tetragonal CuCoHf2 in P4/mmm, No. 123, fixed Ti2CoCu cell; AM05; calculated band gap: 0.00 eV